Task: estimate the HISS result for Al4PN3 in Pm-3m (remark: doubtful: the cell and its end members may not have kept one structure).
Answer: ΔH_mix relative to AlN (Fm-3m) and AlP (Fm-3m) 629.5 meV/atom